Calculated properties

Crystal & Symmetry & System & Theory & Remark & Result \\
\hline
In$_{2}$Se$_{2}$Te & #109 & neutral point defect V$_\text{Te}$, Te-rich limit & r2SCAN+rVV10 & - & unrelaxed formation energy E$_{f}$ 2.32 eV; net magnetic moment change Δμ 0.0 μB \\
PV$_{2}$ & #62 & neutral point defect Va$_\text{V}$, Wyckoff 4c, x = 0.14, y = 0.25, z = 0.56, vanadium-rich & r2SCAN & - & unrelaxed formation energy E$_{f}$ 1.68 eV; net magnetic moment change Δμ 0.0 μB \\
ordered Hf$_{0.5}$Zr$_{0.5}$O$_{2}$ & #4 & neutral point defect V$_\text{O}$, Wyckoff 2a, (x, y, z) = (0.04, 0.25, 0.73), O-rich chemical potentials & r2SCAN & - & unrelaxed formation energy E$_{f}$ 6.52 eV; net magnetic moment change Δμ 0.0 μB \\
brownmillerite In$_{2}$O$_{5}$Sr$_{2}$ & - & neutral point defect V$_\text{Sr}$, Sr-rich limit & r2SCAN & - & unrelaxed formation energy E$_{f}$ 9.41 eV \\
chalcopyrite CuBSe2 & I-42d & neutral B vacancy, B-rich & r2SCAN & - & unrelaxed formation energy E$_{f}$ 1.20 eV \\
tetragonal ScRhIrSi2 & I-4m2, tetragonal & neutral Si vacancy (V_Si), silicon chemical potential at its upper limit & r2SCAN & - & unrelaxed formation energy E$_{f}$ 3.60 eV; net magnetic moment change Δμ 0.0 μB \\
Co$_{2}$InTi$_{2}$ & #65 & neutral point defect V$_\text{In}$, In-rich limit & r2SCAN & - & unrelaxed formation energy E$_{f}$ 2.54 eV; net magnetic moment change Δμ 0.3 μB \\
FO$_{4}$SeY & #12 & neutral point defect V$_\text{F}$, F-rich limit & r2SCAN & - & unrelaxed formation energy E$_{f}$ 6.53 eV; net magnetic moment change Δμ 1 μB \\
RhRuS$_{4}$ & #14 & neutral point defect V$_\text{Rh}$, Rh-rich limit & r2SCAN & - & unrelaxed formation energy E$_{f}$ 0.61 eV; net magnetic moment change Δμ 2.1 μB \\
Ag2SnSe2S & Cmc21 & neutral Ag vacancy, Ag-rich & r2SCAN+rVV10 & - & unrelaxed formation energy E$_{f}$ 0.96 eV \\
BaMn$_{2}$O$_{5}$Y & #123 & neutral point defect V$_\text{O}$, O-rich chemical potentials, position 4i, (x, y, z) = (0, 0.5, 0.32) & r2SCAN+U & - & unrelaxed formation energy E$_{f}$ 5.19 eV; net magnetic moment change Δμ 0.5 μB \\
Ba$_{3}$O$_{7}$Ti$_{2}$ & #42 & neutral point defect V$_\text{O}$, Wyckoff 4a, (x, y, z) = (0, 0, 0.51), O-rich chemical potentials & r2SCAN & - & unrelaxed formation energy E$_{f}$ 6.50 eV; net magnetic moment change Δμ 0.0 μB \\
sphalerite (SZn) & - & neutral point defect V$_\text{S}$, S-rich limit & r2SCAN & - & unrelaxed formation energy E$_{f}$ 4.59 eV; net magnetic moment change Δμ 0.0 μB \\
In3S4 & Fd-3m & neutral In vacancy, site 8a at 0.12 0.12 0.12, In-rich & r2SCAN & Another defect let the crystal relax to a form that is 10 meV per atom lower, so the crystal may be unstable, though in a metal so small a gain may come from the sampling of k-points & unrelaxed formation energy E$_{f}$ -0.46 eV \\
CaPtSi & #198 & neutral point defect V$_\text{Si}$, Si-rich limit & r2SCAN & - & unrelaxed formation energy E$_{f}$ 3.17 eV; net magnetic moment change Δμ 0.0 μB \\
HfMn$_{2}$S$_{4}$ & #91 & neutral point defect V$_\text{S}$, under sulfur-rich conditions, 8d position at fractional coordinates 0.01, 0.25, 0.75 & r2SCAN & - & unrelaxed formation energy E$_{f}$ 4.22 eV; net magnetic moment change Δμ 1.8 μB \\
Au$_{2}$PtSc$_{8}$ & #12 & neutral point defect V$_\text{Pt}$, Pt-rich limit & r2SCAN & - & unrelaxed formation energy E$_{f}$ 4.28 eV; net magnetic moment change Δμ 1.9 μB \\
β-NOTa & #14 & neutral point defect V$_\text{N}$, N-rich limit & r2SCAN & - & unrelaxed formation energy E$_{f}$ 3.55 eV \\
GaMo$_{4}$Se$_{4}$Te$_{4}$ & #216 & neutral point defect V$_\text{Te}$, Te-rich limit & r2SCAN & - & unrelaxed formation energy E$_{f}$ 3.15 eV; net magnetic moment change Δμ 0.0 μB \\
BaPd$_{5}$ & #191 & neutral point defect V$_\text{Pd}$, under palladium-rich conditions, on the 2c site at fractional coordinates 1/3, 2/3, 0 & r2SCAN & - & unrelaxed formation energy E$_{f}$ 0.88 eV; net magnetic moment change Δμ 0.0 μB \\
Hf3AlN & Cmcm & neutral Hf vacancy, site 8f at 0 0.37 0.04, Hf-rich & r2SCAN & - & unrelaxed formation energy E$_{f}$ 3.96 eV \\
IrLaO$_{5}$ & #2 & neutral point defect V$_\text{O}$, O-rich chemical potentials, position 2i, (x, y, z) = (0.26, 0.71, 0.96) & r2SCAN & - & unrelaxed formation energy E$_{f}$ 2.25 eV; net magnetic moment change Δμ 1.4 μB \\
BPt$_{2}$Y & #180 & neutral point defect V$_\text{Pt}$, Pt-rich limit & r2SCAN & - & unrelaxed formation energy E$_{f}$ 3.05 eV; net magnetic moment change Δμ 0.0 μB \\
In$_{2}$P$_{4}$SnZn & #121 & neutral point defect V$_\text{P}$, P-rich limit & r2SCAN & - & unrelaxed formation energy E$_{f}$ 2.96 eV; net magnetic moment change Δμ 1 μB \\
CoErSi$_{2}$ & #63 & neutral point defect V$_\text{Si}$, Wyckoff 4c, x = 0, y = 0.75, z = 0.25, silicon-rich & r2SCAN & - & unrelaxed formation energy E$_{f}$ 3.01 eV \\
Sb2AsS2 & C2/m & neutral As vacancy, As-rich & r2SCAN+rVV10 & - & unrelaxed formation energy E$_{f}$ 2.35 eV \\
CaCu$_{3}$O$_{12}$Rh$_{4}$ & #204 & neutral point defect V$_\text{O}$, O-rich limit & r2SCAN & Another defect let the crystal relax to a form that is 3 meV per atom lower, so the crystal may be unstable, though in a metal so small a gain may come from the sampling of k-points & unrelaxed formation energy E$_{f}$ 3.19 eV; net magnetic moment change Δμ -0.2 μB \\
BaGaGe & #194 & neutral point defect V$_\text{Ge}$, Ge-rich limit & r2SCAN & Another defect let the crystal relax to a form that is 3 meV per atom lower, so the crystal may be unstable, though in a metal so small a gain may come from the sampling of k-points & unrelaxed formation energy E$_{f}$ 2.08 eV \\
Zr2Co & I4/mcm & neutral Co vacancy, Co-rich & r2SCAN & - & unrelaxed formation energy E$_{f}$ 1.79 eV; net magnetic moment change Δμ 1.6 μB \\
ordered inverse spinel O$_{4}$TiZn$_{2}$ & - & neutral point defect V$_\text{Zn}$, Wyckoff 4a, (x, y, z) = (0, 0.24, 0), Zn-rich chemical potentials & r2SCAN & - & unrelaxed formation energy E$_{f}$ 6.51 eV \\
Na4Si23 & Pm-3n & neutral Si vacancy, site 16i at 0.18 0.18 0.18, Si-rich & r2SCAN & - & unrelaxed formation energy E$_{f}$ 2.12 eV \\
α-B$_{12}$H$_{12}$Na$_{2}$ & - & neutral point defect V$_\text{B}$, Wyckoff position 4e at (0.26, 0.6, 0.43), B-rich limit & r2SCAN & - & unrelaxed formation energy E$_{f}$ 7.13 eV; net magnetic moment change Δμ 1 μB \\